{"formula": "YAu3", "sg": "Pmmn", "case": "r2SCAN structure, axes a < c < b", "xc": "HSE06 + Boltzmann transport with a constant mean free path", "remark": "the same calculation in r2SCAN missed its lab check; the mean Hall coefficient's sign depends on the scattering that is assumed", "low-field Hall coefficient R_0 for H ∥ a at T = 295 K [×10⁻¹⁰ m³/C]": -0.366, "low-field Hall coefficient R_0 for H ∥ b at T = 295 K [×10⁻¹⁰ m³/C]": 0.497, "low-field ordinary Hall coeff. (295 K, B ∥ c, n-type negative) [×10⁻¹⁰ m³/C]": 2.97, "orientationally averaged weak-field ordinary Hall coefficient at 295 K [×10⁻¹⁰ m³/C]": 1.03}
{"formula": "BNbRu", "sg": "Pmma", "case": "r²SCAN geometry, b < c < a setting", "xc": "LAK + Boltzmann transport with a constant relaxation time", "remark": "the same calculation in r2SCAN missed its lab check on Hall coefficients for a constant mean free path; a component's sign depends on the scattering that is assumed; so anisotropic that a polycrystal's value can lie far from the mean", "low-field Hall coefficient R_0 for H ∥ a at T = 295 K [×10⁻¹⁰ m³/C]": 1.08, "low-field Hall coefficient R_0 for H ∥ b at T = 295 K [×10⁻¹⁰ m³/C]": -10.1, "low-field ordinary Hall coeff. (295 K, B ∥ c, n-type negative) [×10⁻¹⁰ m³/C]": -2.78, "orientationally averaged weak-field ordinary Hall coefficient at 295 K [×10⁻¹⁰ m³/C]": -3.93}